First-principles data

1. orthorhombic GeAsSe (space group Pnna), Au interstitial: HSE06 shortest Au–As bond length, q = +1 2.48 Å, shortest Au–Se bond length, q = -1 2.41 Å